## Pd₂Pt₃Fe₄ (0 0 1) (C2/m, no. 12), 7.7 Å film
DFT-PBEsol results
γ_surf: 2.45 J/m²

## ZnHgMg₂S₄ (1 0 0) (I4̄2m, no. 121), 8.5 Å film
HISS+SOC results
remark: doubtful: it includes the strain energy of another functional's geometry
γ_surf: 1.09 J/m²

## Cu₂Au₅ (0 0 1) (C2/c, no. 15), 10.8 Å film
PET-OMAD-S (machine-learned potential) results
remark: doubtful: the cells may differ in a second way, such as a distortion that only some of them made, so their differences needn't come from the stated change
γ_surf: 1.22 J/m²

## TaCo4Ga3 (I4/mmm), (100) surface, 10.2 Å film
DFT-PBEsol results
γ_surf: 1.88 J/m²

## NiCoTaSi₃ (112̄0) (R3m, no. 160), 9.6 Å film
HSE12s results
remark: doubtful: it includes the strain energy of another functional's geometry
γ_surf: 2.15 J/m²

## RhMnHf₂ (1 1 0) (Fm3̄m, no. 225), 9.0 Å film
DFT-PBEsol results
γ_surf: 2.31 J/m²

## Ni₄HfP₂ (0 0 1) (P4₂/mnm, no. 136), 8.8 Å film
MACE-MPA-0 (machine-learned potential) results
γ_surf: 1.97 J/m²

## MgBi2O4 (C2/m), (010) surface, 6.7 Å film
DFT-PBEsol results
γ_surf: 0.76 J/m²

## CrCuSr₂O₃S (1 0 0) (P4/nmm, no. 129), 7.7 Å film
DFT-PBEsol results
γ_surf: 0.91 J/m²

## Ag₂Cr₂SbS₆ (0 1 0) (C2/m, no. 12), 5.4 Å film
SevenNet-l3i5 (machine-learned potential) results
γ_surf: 0.40 J/m²

## CoNi2Zn (P4/mmm), (110) surface, 7.1 Å film
optPBE-vdW results
remark: doubtful: it includes the strain energy of another functional's geometry
γ_surf: 1.95 J/m²

## Ni3Sn (I4/mmm), (100) surface, 7.5 Å film
DFT (LDA) results
remark: doubtful: it includes the strain energy of another functional's geometry
γ_surf: 2.11 J/m²

## AlPt₆Ba₂P (112̄0) (R3̄m, no. 166), 13.1 Å film
DFT-r2SCAN results
γ_surf: 1.08 J/m²

## La3Sb (Pm-3m), (111) surface, 8.5 Å film
r²SCAN+SOC results
remark: doubtful: it includes the strain energy of another functional's geometry
γ_surf: 0.77 J/m²

## Al₃PAs₂ (0 1 0) (Imm2, no. 44), 11.9 Å film
MACE-MPA-0+D3(BJ) (machine-learned potential) results
γ_surf: 0.87 J/m²

## Al₃MoTi₂ (1 0 0) (Cmmm, no. 65), 4.1 Å film
PET-OMat-S (machine-learned potential) results
γ_surf: 1.50 J/m²